Computed values

rhombohedral BaTiO3 in R3m (+1.5% uniaxial strain along [0001]) was studied in DFT (PBEsol), where its strain energy equals 1.852 meV per atom and its longitudinal stress in uniaxial tension (+) or compression (−) equals 3.384 GPa.